Simulation summary

According to harmonic transition-state theory on optB88-vdW//rev-vdW-DF2, the reaction Mo(CH2CHCH2)2* + O* → Mo(CH2CHCH2)* + CH2CH(CH2)O* on Mo(110) (remark: the same calculation in rev-vdW-DF2 missed its lab check on barriers; only an estimate, as no saddle converged) has a log10 of the forward rate constant in site⁻¹ s⁻¹ at 200 °C and unit coverages of -15.4, a log10 of the forward rate constant in site⁻¹ s⁻¹ at 300 °C and unit coverages of -10.5, a log10 of the forward rate constant in site⁻¹ s⁻¹ at 400 °C and unit coverages of -7.0 and a log10 of the reverse rate constant in s⁻¹ at 300 °C, per site at unit coverages of 9.2.
According to harmonic transition-state theory on r2SCAN+rVV10//rev-vdW-DF2, the reaction Ni(CH2CHCH2)(Cp)* + H* → Ni(CH2CHCH2)* + CpH* on Si-terminated NiSi2(111) (remark: the same calculation in rev-vdW-DF2 missed its lab check on barriers; the path may rise further; only an estimate, as no saddle converged) has a log10 of the forward rate constant in site⁻¹ s⁻¹ at 200 °C and unit coverages of 2.0, a log10 of the forward rate constant in site⁻¹ s⁻¹ at 300 °C and unit coverages of 4.0, a log10 of the forward rate constant in site⁻¹ s⁻¹ at 400 °C and unit coverages of 5.5 and a log10 of the reverse rate constant in s⁻¹ at 300 °C, per site at unit coverages of -8.1.
According to harmonic transition-state theory on r2SCAN+rVV10//rev-vdW-DF2, the reaction AlH3(N(CH3)3)* → AlH3* + N(CH3)3* on Ir(111) (remark: the same calculation in rev-vdW-DF2 missed its lab check on barriers; it probably has a faster way to split; only an estimate, as no saddle converged) has a base-10 logarithm of the forward reaction rate constant in s⁻¹ at 200 °C of -6.0, a base-10 logarithm of the forward reaction rate constant in s⁻¹ at 300 °C of -2.5, a base-10 logarithm of the forward reaction rate constant in s⁻¹ at 400 °C of 0.0 and a log10 of the reactive sticking coefficient at 300 °C of 0.0.
At the harmonic transition-state theory on optB88-vdW//rev-vdW-DF2 level, the elementary step CF₄* + * → CF₃* + F* on Ru(0001) (remark: the same calculation in rev-vdW-DF2 missed its lab check on barriers) shows a base-10 logarithm of the forward reaction rate constant in s⁻¹ at 200 °C of -2.3, a base-10 logarithm of the forward reaction rate constant in s⁻¹ at 300 °C of 0.5, a base-10 logarithm of the forward reaction rate constant in s⁻¹ at 400 °C of 2.4, a log10 of the reverse rate constant in s⁻¹ at 300 °C, per site at unit coverages of -6.0 and a log10 of the reactive sticking coefficient at 300 °C of -12.5.
According to harmonic transition-state theory on RPBE//rev-vdW-DF2, the reaction AlBr* → Al* + Br* on Al-terminated γ-TiAl(110) has a base-10 logarithm of the forward reaction rate constant in s⁻¹ at 200 °C of 2.0, a base-10 logarithm of the forward reaction rate constant in s⁻¹ at 300 °C of 3.8, a base-10 logarithm of the forward reaction rate constant in s⁻¹ at 400 °C of 5.1, a log10 of the reverse rate constant in s⁻¹ at 300 °C, per site at unit coverages of 11.3 and a log10 of the reactive sticking coefficient at 300 °C of 0.0.
At the harmonic transition-state theory on r2SCAN+rVV10//rev-vdW-DF2 level, CH₃NCH* → CH₃NC* + H* on Co/Si-terminated CoSi(100) (remark: the same calculation in rev-vdW-DF2 missed its lab check on barriers; the slab's lower magnetic state isn't used) shows a base-10 logarithm of the forward reaction rate constant in s⁻¹ at 200 °C of 5.3, a base-10 logarithm of the forward reaction rate constant in s⁻¹ at 300 °C of 7.0, a base-10 logarithm of the forward reaction rate constant in s⁻¹ at 400 °C of 8.2 and a log10 of the reverse rate constant in s⁻¹ at 300 °C, per site at unit coverages of 6.8.
At the harmonic transition-state theory on RPBE//rev-vdW-DF2 level, the reaction CHCHC(CHC)CHC* + O* → CCHC(CHC)CHC* + OH* on the Ni(111) surface shows a log10 of the forward rate constant in site⁻¹ s⁻¹ at 200 °C and unit coverages of -0.2, a log10 of the forward rate constant in site⁻¹ s⁻¹ at 300 °C and unit coverages of 2.2, a log10 of the forward rate constant in site⁻¹ s⁻¹ at 400 °C and unit coverages of 3.8 and a log10 of the reverse rate constant in s⁻¹ at 300 °C, per site at unit coverages of 4.0.
According to harmonic transition-state theory on r2SCAN+rVV10//rev-vdW-DF2, the reaction SiCl2N(CH3)2* → SiClN(CH3)2* + Cl* on Si-terminated tetragonal MoSi2(112) (remark: the same calculation in rev-vdW-DF2 missed its lab check on barriers) has a base-10 logarithm of the forward reaction rate constant in s⁻¹ at 200 °C of 10.0, a base-10 logarithm of the forward reaction rate constant in s⁻¹ at 300 °C of 10.5, a base-10 logarithm of the forward reaction rate constant in s⁻¹ at 400 °C of 10.9 and a log10 of the reverse rate constant in s⁻¹ at 300 °C, per site at unit coverages of 9.0.